Computed values

r2SCAN meta-GGA gives Co₂Si₂U (I4/mmm, #139) a formation energy of -0.62 eV per atom.
r2SCAN meta-GGA predicts that ordered CaHf₀.₅Ti₀.₅As₂ (P2/m, #10) has a formation energy of -1.26 eV per atom.
r2SCAN meta-GGA predicts that Ir₂NbRu (P4/mmm, #123) has a formation energy of -0.55 eV per atom.
r2SCAN+rVV10 predicts that Rb3Ac2PuS6 (C2/m) has a formation energy of -2.10 eV per atom.
r2SCAN meta-GGA gives Au₂CuZn₂Zr (P3̄m1, #164) a formation energy of -0.32 eV per atom.
r2SCAN meta-GGA predicts that Ba6Au5 (Immm) has a formation energy of -0.71 eV per atom.
r2SCAN meta-GGA predicts that Ca₂Ge₂Ni₃ (Pmma, #51) has a formation energy of -0.51 eV per atom.
r2SCAN meta-GGA predicts that AsIrSb (P2₁/c, #14) has a formation energy of -0.42 eV per atom.
r2SCAN+rVV10 gives Br₈Ca₃Rb₂ (C2/m, #12) a formation energy of -2.21 eV per atom.
r2SCAN+rVV10 gives Nd12C6I17 (C2/c) a formation energy of -1.35 eV per atom.
r2SCAN+rVV10 predicts that BrI₂Ru (Amm2, #38) has a formation energy of -0.22 eV per atom.
r2SCAN meta-GGA gives BeCsF₃ (Pnma, #62) a formation energy of -3.38 eV per atom.
r2SCAN meta-GGA predicts that AgCuGa₄ (P4/mmm, #123) has a formation energy of -0.02 eV per atom.
r2SCAN+U gives CdCl₆CsPu (Imma, #74) a formation energy of -2.01 eV per atom.
r2SCAN meta-GGA predicts that Li₃S₃Y (R3̄, #148) has a formation energy of -1.84 eV per atom.
r2SCAN+U predicts that Bi₂CuO₆Ru (P2₁/c, #14) has a formation energy of -1.18 eV per atom.
r2SCAN+rVV10 gives C16H23N3O6 (P1) a formation energy of -0.32 eV per atom.
r2SCAN+rVV10 predicts that C₂₅H₂₄AgN₈O₃P (P1, #1) has a formation energy of -0.01 eV per atom.
r2SCAN+rVV10 gives C10H8Cl2N2OSV (P-1) a formation energy of -0.30 eV per atom.
r2SCAN meta-GGA gives Cs₂O₂STi (Cmcm, #63) a formation energy of -2.34 eV per atom.
r2SCAN+rVV10 gives C₁₇H₁₈N₂O (P2₁, #4) a formation energy of -0.07 eV per atom.
r2SCAN meta-GGA gives Hf₃NSi (Cmcm, #63) a formation energy of -1.25 eV per atom.
r2SCAN+U predicts that Ba₄Fe₃O₁₀ (Cmce, #64) has a formation energy of -2.29 eV per atom.
r2SCAN meta-GGA predicts that Co₄Ga₂Sc₃ (C2/m, #12) has a formation energy of -0.31 eV per atom.
r2SCAN+rVV10 gives Br₆CdSn₂ (R3̄m, #166) a formation energy of -0.86 eV per atom.
r2SCAN meta-GGA gives In₃Zr₂ (P4/m, #83) a formation energy of -0.42 eV per atom.
r2SCAN+rVV10 predicts that γ-zirconium phosphate (Zr(H₂PO₄)(PO₄)·2H₂O) has a formation energy of -2.02 eV per atom. When Zr(HPO4)2(H2O)2 (phase not stated) is measured, the formation enthalpy is -3741.2 kJ/mol (298 K).
r2SCAN+rVV10 gives C₈H₁₄Cl₄O₅Sn₂ (P1̄, #2) a formation energy of -0.49 eV per atom.
r2SCAN meta-GGA gives HfLaNi₂ (P4/mmm, #123) a formation energy of -0.31 eV per atom.
r2SCAN+rVV10 gives CeNa₅S₄ (Immm, #71) a formation energy of -1.54 eV per atom.
r2SCAN+rVV10 predicts that Ba₄Bi₄Ti (P4̄3n, #218) has a formation energy of -1.01 eV per atom.
r2SCAN+U gives As₂O₉Pu₂ (C222₁, #20) a formation energy of -2.41 eV per atom.